At the DFT (PBE) level, WSO6 (P4mm) shows a volume of 12.7 Å³/atom.